DFT results

With PBEsol (partly with r²SCAN force constants) + T-matrix and Boltzmann transport, we obtain for Fᵢ in silicon-I (charge -1, defect conc. 1E20 cm-3, w/o free-carrier scattering) (remark: the same calculation in r2SCAN missed its lab check on dopants that give free carriers) a mean phonon-defect scattering rate τ⁻¹ at 1 THz from the force-constant perturbation VK alone of 0.039 ns⁻¹, a mean phonon-defect scattering rate τ⁻¹ at 1.5 THz from the force-constant perturbation VK alone of 0.25 ns⁻¹, a mean phonon-defect scattering rate τ⁻¹ at 2 THz from the force-constant perturbation VK alone of 1.3 ns⁻¹, a mean phonon-defect scattering rate τ⁻¹ at 3 THz from the force-constant perturbation VK alone of 130 ns⁻¹, a mean phonon-defect scattering rate τ⁻¹ at 4 THz from the force-constant perturbation VK alone of 72 ns⁻¹ and a mean phonon-defect scattering rate τ⁻¹ at 6 THz from the force-constant perturbation VK alone of 51 ns⁻¹.
With r²SCAN+rVV10, we obtain for the reaction MoCl5 → MoCl4* + Cl* at a full inhibitor layer of aniline (bound by aniline + OH* → C6H6N* + H2O; 4.2 per nm²) on a-HfO₂ (6.7 OH/nm²) (surface cell area 1.19 nm²) (remark: not checked against measurements; an unconfirmed saddle; one patch of a glass that a learned potential made; the adsorbed precursor is ionized, so this holds only at about one per cell) a transition-state energy relative to the adsorbed state of 1.72 eV.
Calculations on gaseous SiF2I (name: difluoroiodosilyl radical) with ωB97M-V//ωB97X-D3(BJ) yield an adiabatic ionisation energy of 8.06 eV.
Calculations on an O atom (in a molecule with no bond to the surface; bonded to C; accepting 2 H bonds from O) of intact adsorbed MeCHO on amorphous SiO2 with 4.1 OH per nm² (coverage 0.69 per nm²) with r²SCAN on r²SCAN+rVV10 geometries (remark: one small patch, and a learned potential made the glass; the surface is metastable, as it has a lower form; at best metastable, as a reacted form is lower) yield a Bader atomic charge q(O) in the electronic ground state of -1.18 e.
Calculations on gaseous SnCl4(NHMe2) (name: tetrachloro(dimethylamine)tin) with binary-encounter-Bethe (BEB) theory on Hartree-Fock orbitals with an ωB97M-V threshold (remark: not checked against measurements) yield a maximum total electron ionization cross section σ_max of 22.9 Å² and an electron energy at which the ionization cross section peaks of 72 eV.
Calculations on the reaction Ru(cymene)* + O* → Ru(cyclo[C(CH(CH2)(CH3))CHCHC(CH3)CHCH])* + OH* on Ru(10-15) (cymene: p-cymene) with rev-vdW-DF2 yield a dTS(C-H), breaking bond of 1.44 angstrom, a H–O distance in the transition state, forming bond of 1.23 angstrom, an absolute value of the transition-state imaginary frequency, frozen slab of 1350 cm⁻¹, a net atomic Bader charges summed over the adsorbate in the transition state of -0.96 e and a ΔZPE‡ (forward) of -0.13 eV.
With r²SCAN+rVV10, we obtain for adsorbed HfCl₄ on Ge(110):H with every surface Ge site bearing one H (undissociated, 0.74 molecules/nm²) a surface distortion energy of 0.01 eV, a deformation energy of the adsorbate of 0.04 eV, an interaction energy between the distorted adsorbate and distorted surface of -0.44 eV, a dispersion component of the adsorption energy from the nonlocal correlation functional of -0.29 eV, a ΔE_ZPE on adsorption of 0.01 eV and a highest normal-mode wavenumber of the adsorbate in the harmonic approximation of 394 cm⁻¹.
With DFT (r2SCAN), we obtain for amorphous InGaZnO4 of low density (5.53 g/cm³) (remark: a learned potential made the glass) a 3-fold coordinated Zn fraction of 4 %, a 4-fold coordinated Zn fraction of 79 %, a 5-fold coordinated Zn fraction of 17 % and a 6-fold coordinated Zn fraction of 1 %.
With RPBE on rescaled r²SCAN geometries, we obtain for a free-standing 1.71 nm thick (110) film of NiSi2 (space group Fm-3m) (9 atomic layers, 300 K, current along [1-10]) (remark: not checked against measurements) a ballistic conductance per unit width of 10.4 G₀/nm, a ballistic Landauer conductance per cross-sectional area G/A of 0.464 ×10¹⁵ S/m², a ratio of ballistic conductance per cross-sectional area to that of the bulk of 0.779 and a σ/σ_bulk in the constant relaxation time approximation with τ = τ_bulk of 0.603.
With optB88-vdW//r²SCAN+rVV10, we obtain for the reaction Si(OH)(OtBu)3 → C12H27O4Si* + H* (by C-H scission; Si(OH)(OtBu)3 = tris(tert-butoxy)(hydroxy)silane) on clean tungsten (110) surface (surface cell area 1.13 nm²) (remark: not checked against measurements) a ΔEr for forming the adsorbed products from the non-interacting reactants of -2.05 eV.
Calculations on CH₃C(CH)CH₃(ads) → CH₃C(C)CH₃(ads) + H(ads) on the Ir(111) surface with harmonic transition-state theory on optB88-vdW//rev-vdW-DF2 (remark: the same calculation in rev-vdW-DF2 missed its lab check on barriers) yield a log10 of the forward rate constant in s⁻¹ at 200 °C of 13.0, a log10 of the forward rate constant in s⁻¹ at 300 °C of 13.1, a log10 of the forward rate constant in s⁻¹ at 400 °C of 13.1 and a log10 of the backward rate constant in site⁻¹ s⁻¹ at 300 °C and unit coverages of 7.0.
With scalar-relativistic ωB97M-V, we obtain for the N + Zn system (two neutral atoms in free space) (lowest-energy electronic solution found, vs. two non-interacting atoms) (remark: not checked against measurements) a pair potential V(r) at r = 0.9 Å of 47.94 eV, a pair potential V(r) at r = 1 Å of 29.80 eV, a pair potential V(r) at r = 1.1 Å of 18.34 eV, a pair potential V(r) at r = 1.2 Å of 10.94 eV, a pair potential V(r) at r = 1.3 Å of 6.338 eV and a pair potential V(r) at r = 1.4 Å of 3.558 eV.
Calculations on gaseous NiF (name: nickel monofluoride) with ωB97M-V//ωB97X-D3(BJ) (remark: a ground state's spin is unsure; an electronic state is unsure) yield a contribution of nickel 4s atomic orbitals to the molecular orbital holding the excess electron in the relaxed anion of 72 %, a contribution of fluorine 2p atomic orbitals to the molecular orbital holding the excess electron in the relaxed anion of 6 %, a portion of the geometry-optimised anion's extra-electron orbital falling outside the shells occupied in the free atoms of 16 % and a root-mean-square radius of the excess electron's orbital at the optimized anion geometry of 2.0 angstrom.
Calculations on Rh(111)/Ru(0001) (coherent interface, interfacial solute: C) (1 solute per 0.75 nm², 1:1 surface unit cell match, twist angle 0°, Ru strain -0.6% and -0.6%) with DFT (r2SCAN) (remark: this method missed its lab check; an idealized interface, with no sites tried inside the Ru; the host has moments that may be an artifact; the conductor would break within itself first) yield a change in Griffith work of interfacial separation per solute atom (Rice-Wang, negative if embrittling), solute on the rhodium fracture surface of -0.67 eV and a ΔW_sep (solute on the Rh fracture surface) of -0.14 J/m^2.
With DFT (r2SCAN), we obtain for wurtzite Ga₀.₇₅Sc₀.₂₅N doped with 16.7% B on the cation sites (relaxed lattice parameters and positions (zero stress), one Ga₂₈Sc₁₂B₈N₄₈ SQS, no configurational averaging) (remark: not checked against measurements) a cell parameter a of 3.182 angstrom and a lattice parameter c of 5.052 angstrom.
With rev-vdW-DF2, we obtain for an ordered monolayer of the carboxylic acid C13H10O2 (R-COOH → RCOO* + ½ H2, R = biphenyl-4-yl) on bare Mo(110) (remark: not checked against measurements; a small difference, which magnifies errors; at one density or more, a carboxylate has bent over, and binds through its carbon too) a ΔE per added molecule (3.58 → 4.09 molecules/nm², ΔE < 0 favorable) of -2.8 eV and a ΔE per added molecule (4.09 → 4.77 molecules/nm², ΔE < 0 favorable) of -2.2 eV.